DFT results

[r2SCAN ΔSCF on r2SCAN+rVV10 geometries] clean Al(111) surface, surface Al atom (bonded to 3 Al, and to F and N of the adsorbate; 1.1 Å above the adsorbate-free surface's top heavy atom) beside reacted NF3 (split into N (on Al) and 3 × F (on Al)), surface coverage 0.91 nm⁻² (remark: its lab check passed, but had no case like this; other products may be lower): binding energy of the Al 2p3/2 photoemission line (zero at the Fermi level, calibrated using one measured line) = 73.09 eV, XPS chemical shift of Al 2p3/2 from the substrate component = 0.44 eV, initial-state contribution to the Al 2p3/2 core-level shift relative to the substrate peak = -0.12 eV, relaxation contribution to the Al 2p3/2 chemical shift with respect to the substrate peak = 0.56 eV
[HSE06 ΔSCF on r2SCAN+rVV10 geometries] AlN(101̄0) fully covered with Al-OH and N-H groups (one OH per top Al, one H per top N), surface Al atom (bonded to 3 N and O, and to F of the adsorbate; 1.6 Å below the adsorbate-free surface's top heavy atom) beside intact adsorbed WF6, surface coverage 1.08 nm⁻² (remark: its lab check passed, but had no case like this; the surface is metastable, as it has a lower form; partly dissociated, with a bond stretched by over 18%; its calibration, in a metal, may not carry over; at best metastable, as a reacted form is lower; a bond of the surface opens): Al 2p3/2 BE (vs. E_vac of the adsorbate-free surface, one-point calibration to experiment) = 79.25 eV
[PBEsol ΔSCF on r2SCAN+rVV10 geometries] hydroxyl-covered (0001) face of alpha-Al₂O₃ bearing 15.3 bridged OH groups per square nanometre, Al atom (bonded to 4 Cl) of intact adsorbed Al2Cl6, surface coverage 0.73 nm⁻² (remark: its lab check passed, but had no case like this; partly dissociated, with a bond stretched by over 18%; its calibration, in a metal, may not carry over): Al 2p3/2 BE (vs. E_vac of the adsorbate-free surface, one-point calibration to experiment) = 78.53 eV